First-principles data

Crystal & Symmetry & System & Theory & Remark & Result \\
\hline
MgFePt2 & P4/mmm & +0.5% biaxial strain in the (001) plane & SevenNet-l3i5 (machine-learned potential) & doubtful: it relaxed to a cell whose proportions differ from the given one's by over 8% & lowest optical phonon at the zone centre (negative if imaginary) 68.03 cm⁻¹ \\
InNaSeTe & I2$_1$2$_1$2$_1$ & - & SevenNet-0 (machine-learned potential) & doubtful: it relaxed to a cell whose proportions differ from the given one's by over 8% & lowest optical phonon at the zone centre (negative if imaginary) 40.60 cm⁻¹ \\
Al$_3$IrLa & I4mm & - & PBEsol & - & lowest optical phonon at the zone centre (negative if imaginary) 68.45 cm⁻¹ \\
AgCuAu$_2$Sc$_2$ & I4/mmm & - & PET-MAD-S 1.6 (machine-learned potential) & - & lowest optical phonon at the zone centre (negative if imaginary) 40.79 cm⁻¹ \\
Li$_2$SOH$_2$ & Pmn2$_1$ & - & HSE06 & - & lowest optical phonon at the zone centre (negative if imaginary) 114.1 cm⁻¹ \\
Mg$_3$K$_2$SiP$_4$ & C222 & - & PBEsol & - & lowest optical phonon at the zone centre (negative if imaginary) 60.59 cm⁻¹; mean electronic relative permittivity 6.516; mean lattice thermal conductivity at 300 K 1.745 W/(m K); mean lattice thermal conductivity at 300 K with a single isotope of each element 1.768 W/(m K); long-wavelength refractive index (mean over directions) 2.553 \\
Mo$_2$Ti$_3$Ge$_3$C$_8$ & P3m1 & at the lattice parameters of Ti$_3$Mo$_2$Si$_3$C$_8$ & r²SCAN & - & lowest optical phonon at the zone centre (negative if imaginary) 30.49 cm⁻¹ \\
Cd$_5$S$_3$Se$_2$ & I$\bar{4}$m2 & +2% [001] uniaxial strain, lateral dimensions fixed & SevenNet-l3i5 (machine-learned potential) & - & lowest optical phonon at the zone centre (negative if imaginary) 36.99 cm⁻¹ \\
PtMn3B2 & Fmm2 & - & HSE06 & - & lowest optical phonon at the zone centre (negative if imaginary) -195.2 cm⁻¹ \\
Ga$_3$PSb$_2$ & P3m1 & - & r²SCAN & metallic, and in good metals electrons carry most of the heat; the lattice part leaves out scattering by electrons, so may be too high & lowest optical phonon at the zone centre (negative if imaginary) 44.38 cm⁻¹; mean lattice thermal conductivity at 300 K 19.27 W/(m K); lattice thermal conductivity across the c axis at 300 K 19.84 W/(m K); lattice thermal conductivity along the c axis at 300 K 18.15 W/(m K); mean lattice thermal conductivity at 300 K with a single isotope of each element 19.68 W/(m K) \\
InPS3 & C2/m & - & PET-OMAD-S+D3(BJ) (machine-learned potential) & - & lowest optical phonon at the zone centre (negative if imaginary) -153.6 cm⁻¹ \\
Sn$_2$Si$_2$CGe$_3$ & Amm2 & uniaxial strain ε = -4.5% along [001] & LDA & - & lowest optical phonon at the zone centre (negative if imaginary) 50.30 cm⁻¹ \\
Zr2WIn & P4/mmm & - & PBEsol & - & lowest optical phonon at the zone centre (negative if imaginary) 119.5 cm⁻¹ \\
Bi$_2$AuGa & R3m & - & SevenNet-l3i5 (machine-learned potential) & - & lowest optical phonon at the zone centre (negative if imaginary) 11.63 cm⁻¹ \\
ZnHg$_2$SeTe$_2$ & Imm2 & external pressure of 1.5 GPa & Stillinger-Weber (force field) & - & lowest optical phonon at the zone centre (negative if imaginary) 46.88 cm⁻¹ \\
CsK2BiF6 & R3 & - & r²SCAN & - & lowest optical phonon at the zone centre (negative if imaginary) 56.69 cm⁻¹; mean electronic relative permittivity 2.157; long-wavelength refractive index (mean over directions) 1.469; birefringence (extraordinary less ordinary index) -0.020 \\